First-principles data

trigonal GaBSb₂ [P3m1] by DFT (PBE) -> E_f 0.30 eV/atom
tetragonal intermetallic PtNi₄Al₅ [P4/mmm] by MACE-MPA-0 (machine-learned potential) -> E_f -0.72 eV/atom
cubic germanium(IV) sulfide (GeS₂) [Pa3̄] by PET-MAD-S 1.6 (machine-learned potential) (remark: doubtful: it includes the strain energy of another functional's geometry) -> E_f 0.01 eV/atom [experiment: GeS2 (phase not stated): formation enthalpy = -125.4 kJ/mol (298 K)]
tetragonal intermetallic CoCu₂Al₃ [P4/mmm] by DFT (PBE) (remark: doubtful: it includes the strain energy of another functional's geometry) -> E_f -0.32 eV/atom
orthorhombic CaTi₂S₄ (calcium titanium sulfide) [Imma] by DFT (PBEsol) -> E_f -1.45 eV/atom
tetragonal MgHgSeTe [P4/mmm] by PET-OMat-S (machine-learned potential) -> E_f -0.47 eV/atom
tetragonal intermetallic TaMoCo₆ [P4/mmm] by PET-OMat-S (machine-learned potential) -> E_f -0.13 eV/atom
PtNiGe2 [Pmn21] by DFT (PBE) -> E_f -0.32 eV/atom